Zn replacing Si near the interface of an amorphous SiO2 layer on amorphous InGaZnO4, at a depth of 1.0 Å in amorphous SiO2 from interface 1, 4-fold coordinated by O
functional: TASK
remark: one site in one model; a metastable level in HSE06; not converged with the cell's size; the same calculation in HSE06 missed its lab check
transition level above valence band of amorphous InGaZnO4 (-1/-2): 0.30 eV